Calculated properties

1. bixbyite indium(III) oxide [Ia$\bar{3}$], point defect $\mathrm{Ni_{In}}$, charge 0, spin 1/2, on the In site with 6 O at a mean 2.18 Å, about Ci symmetry, nucleus: In with 6 O at 2.13 to 2.24 Å, 3.27 Å from the atom with the most spin, mean of 2 alike: HSE e²Qq/h of ¹¹⁵In 137 MHz, EFG asymmetry parameter η 0.79, spin density integrated over the atom's Voronoi cell 0.001 electrons